Relaxed structures from a DFT study of a free-standing (0001) film of 6 cation layers cut from wurtzite (P63mc) ZnO; 2×2 cell, with 4 × (F⁻ added on the positive face and H⁺ added on the negative face) per 36 Å² cell

They can include metastable forms, forms that only their symmetry keeps from distorting, and reference structures, such as a clean host or a free molecule. Many lattices were held, and may come from another functional. Learned potentials proposed many of the starting structures, and made any amorphous part.

A film (4 F, 4 H, 24 O and 24 Zn atoms), relaxed in r2SCAN+rVV10:
56
Lattice="6.4613 0 0 3.2307 5.5957 0 0 0 31.8" pbc="T T F"
H 6.957 5.323 7.003
O 6.6 5.522 7.871
H 7.257 5.141 8.547
H 3.23 1.588 8.978
H 5.086 4.806 8.977
O 3.227 1.821 9.924
O 4.884 4.692 9.923
O 8.009 4.705 9.884
Zn 3.148 3.781 10.417
Zn 5.095 0.976 10.505
Zn 1.307 1.113 10.519
Zn 6.55 3.497 10.504
O 1.606 0.939 12.45
O 3.238 3.728 12.381
O 4.86 0.943 12.462
O 6.46 3.716 12.461
Zn 3.234 1.868 13.072
Zn 4.846 4.661 13.072
Zn 8.081 4.662 13.069
Zn 6.46 1.868 13.157
O 3.232 1.869 15.039
O 4.846 4.663 15.039
O 8.082 4.663 15.038
O 6.464 1.866 15.099
Zn 1.628 0.927 15.708
Zn 4.838 0.927 15.706
Zn 3.233 3.731 15.701
Zn 6.464 3.744 15.706
O 1.622 0.932 17.669
O 4.846 0.932 17.668
O 3.234 3.732 17.663
O 6.465 3.737 17.667
Zn 3.234 1.869 18.328
Zn 6.464 1.867 18.315
Zn 4.848 4.664 18.328
Zn 8.081 4.664 18.328
O 3.238 1.871 20.281
O 6.468 1.87 20.272
O 4.852 4.667 20.281
O 8.085 4.667 20.281
Zn 1.621 0.938 20.986
Zn 4.854 0.938 20.986
Zn 3.238 3.735 20.991
Zn 6.468 3.733 20.986
O 1.625 0.94 22.882
O 4.857 0.94 22.882
O 3.241 3.738 22.886
O 6.472 3.737 22.883
Zn 3.242 1.873 23.833
Zn 6.472 1.873 23.834
Zn 4.857 4.671 23.833
Zn 8.088 4.671 23.833
F 0.01 0.008 24.797
F 3.241 0.008 24.796
F 1.625 2.805 24.797
F 4.857 2.805 24.797
